{"formula": "C32H34N2O2S2", "sg": "P-1", "xc": "HSE06+D3(BJ)", "remark": "doubtful: the cell isn't fully relaxed", "electron effective mass [m_0]": 3.05}